First-principles data

At the HSE06 on r2SCAN+rVV10 geometries level, a 180° ferroelectric domain wall lying in the (11$\bar{2}$0) plane of wurtzite ZnS ({11-20} inversion domain boundary, biaxially strained by +2% in the plane normal to [0001]) (remark: not checked against measurements; small changes of the gap are unreliable) shows a computed band gap (of a single domain, on the supercell's k-mesh) of 3.2 eV, a computed band gap (with the walls, on the supercell's k-mesh) of 3.2 eV, a valence band edge relative to a single domain's of 0.04 eV and a conduction band edge relative to a single domain's of 0.02 eV.
According to TASK, an O vacancy near the interface of a SiO$_2$ layer on top of Si$_3$N$_4$ (z = 0.4 Å into a-Si$_3$N$_4$ (z = 0 at interface 2), bonding neighbors: 2 Si) (remark: one site in one model; a metastable level in HSE06; the glass itself may hold the carrier; the same calculation in HSE06 missed its lab check) has a transition level above valence band of amorphous Si3N4 (+2/+1) of 0.50 eV.
According to B2GP-PLYP-D3(BJ)//ωB97X-D3(BJ), the gas-phase dissociative ionization e⁻ + AlMe(OH)2 → AlMe(OH) + OH⁺ + 2 e⁻ (remark: not checked against measurements) has a thermochemical threshold energy at 0 K of 18.45 eV.
At the LDA on rescaled PBEsol geometries level, Rh (335) (#225) (stepped surface with (111) terraces, unreconstructed) (remark: not checked against measurements) shows a work function of 5.3 eV. In the lab, Rh (fcc, Fm-3m) shows a work function of 4.8 eV (photoelectric).
According to r2SCAN with HSE06 band edges, an interstitial magnesium atom in SeZn (chemical potentials referenced to the elemental phases) (remark: a lower state may be missing; not checked against measurements) has a formation energy with Fermi level in mid gap of 0.31 eV and a most stable charge with Fermi level in mid gap of 2 e.
At the DD-r2SCAN level, a missing hafnium atom in monoclinic HfO$_2$ (μ$_{tot}$(q = -1) = 1 μB, μ$_{tot}$(q = -2) = 0 μB, q = -1 in a metastable atomic configuration) (remark: one charge is never the lowest (negative U); such barriers missed their lab check, and real ones can be far lower) shows a classical capture barrier from the configuration-coordinate curves (electron capture at charge -1) of 1.44 eV and a Marcus capture barrier (electron capture at charge -1) of 0.95 eV.
At the r2SCAN on r2SCAN+rVV10 geometries level, a surface Al atom (bonded to 6 Al, and to Cl of the adsorbate; 0.4 Å above the adsorbate-free surface's top heavy atom) beside reacted SiH2Cl2 (split into ClH2Si (on Al) and Cl (on Al)) on bare Al(111) slab (areal coverage of 0.91 per square nanometer) (remark: other products may be lower) shows a Bader charge of Al (ground state) of 0.75 e and a Bader charge of Al (with the core hole, counting its charge) of -0.47 e.
According to r2SCAN, an H atom (of a hydroxyl; nearest O at 0.978 and 1.95 Å; its O has Zn at 2.02 Å (which has 5 O), Zn at 2.19 Å (4 O), In at 2.21 Å (5 O)) at interstitial H (charge +1; as a hydroxyl; nearest metals Zn at 2.3 Å, Ga at 2.5 Å, In at 2.7 Å, Zn at 2.8 Å and Ga at 3.0 Å) in amorphous indium gallium zinc oxide with an atomic ratio of In:Ga:Zn = 1:2:1 (remark: such values missed their lab check, which had only other elements; a learned potential made the glass; includes a lasting rearrangement of the glass) has a quadrupole coupling C_Q of ²H of 0.252 MHz and a field-gradient asymmetry η of 0.05.
At the binary-encounter-Bethe (BEB) theory on Hartree-Fock orbitals with an ωB97M-V threshold level, gaseous AlCl2(OMe) (name: dichloro(methoxo)aluminium) (remark: not checked against measurements) shows a total electron-impact ionization cross section at 12 eV of 0.175 Å², a total electron-impact ionization cross section at 15 eV of 1.36 Å², a total electron-impact ionization cross section at 20 eV of 4.31 Å², a total electron-impact ionization cross section at 30 eV of 8.50 Å², a total electron-impact ionization cross section at 50 eV of 12.0 Å² and a total electron-impact ionization cross section at 70 eV of 12.8 Å².
At the r2SCAN + a Boltzmann size-effect model level, L12 AgPt$_3$ (grain-boundary-free, perfectly rough surfaces (p = 0), orientationally averaged) (remark: not checked against measurements; its bulk resistivity comes from a calculation that missed its lab check) shows a square-wire resistivity at 295 K (5 nm wide) of 24.6 μΩ cm, a square-wire resistivity at 295 K (10 nm wide) of 17.0 μΩ cm, a square-wire resistivity at 295 K (20 nm wide) of 13.0 μΩ cm and a square-wire resistivity at 295 K (50 nm wide) of 10.6 μΩ cm.
At the HSE06 (partly with r2SCAN force constants) + T-matrix and Boltzmann transport level, manganese on the aluminum site in AlN (q = +2, 2 unpaired e⁻, directional avg., excl. free-carrier scattering) (remark: the same calculation in r2SCAN missed its lab check on dopants that give free carriers; the defect's scattering is probably a little low; leaves out scattering by the defect's spin or reorientation) shows a threshold defect concentration (lowering the lattice thermal conductivity at 300 K by 10%) of 9.9e+18 cm⁻³ and a threshold defect concentration (lowering the lattice thermal conductivity at 300 K by 50%) of 1.4e+20 cm⁻³.
According to CCSD(T)//ωB97X-D3(BJ), the gas-phase dissociation ReOF3 → ReOF2 + F (remark: not checked against measurements) has a bond dissociation energy at 0 K of 3.99 eV.
According to r2SCAN, Cl substituting for Si at the coincidence interface of B20 CoSi(001) with Ti-terminated TiN(111) (one solute atom per 1.15 nm², matched at 6:15 surface cells, rotated by 0°, TiN strained by 1.5% and -2.4%) (remark: this method missed its lab check; an idealized interface, with no sites tried inside the TiN; may not be fully relaxed; the host has moments that may be an artifact; the interface was relaxed in a higher electronic state; the conductor would break within itself first) has a Rice-Wang change in the work of separation per solute atom (negative if embrittling) (solute on the CoSi fracture surface) of -2.58 eV and a change in the work of separation per area (solute on the CoSi fracture surface) of -0.36 J/m².
At the HSE06+rVV10 on r2SCAN+rVV10 geometries level, lone scandium atom on a free-standing one-layer GaS membrane with one missing S atom in the top face (remark: not checked against measurements; a trap on the path costs more to leave; from below, a trap on the path costs more to leave; leaving the opening costs more) shows a barrier to pass through the sheet from where it lands (from above) of 1.54 eV and a barrier to pass through the sheet from where it lands (from below) of 0.84 eV.
At the harmonic transition-state theory on RPBE//rev-vdW-DF2 level, the elementary step Al(C$_2$H$_5$)$_3$* + TiF$_4$* → Al(C$_2$H$_5$)$_3$F* + TiF$_3$* on the Al-terminated (110) surface of γ-TiAl (remark: may include the slab's own magnetism; a lower minimum than the products' lies just after the saddle; only an estimate, as no saddle converged) shows a log10 of the backward rate constant in s⁻¹ (300 °C, per site at unit coverages) of 6.2.
According to ωB97M-V//PBE0-D3(BJ), the gas-phase reaction SiH3(StBu) → SiH2 + tBuSH (remark: not checked against measurements; the saddle lies below the separated products) has an activation enthalpy at 298 K (one step) of 256.9 kJ/mol, a Gibbs energy of activation at 298 K and 1 bar (one step) of 256 kJ/mol, a Gibbs energy of activation at 500 K and 1 bar (one step) of 256 kJ/mol and a Gibbs energy of activation at 700 K and 1 bar (one step) of 255 kJ/mol.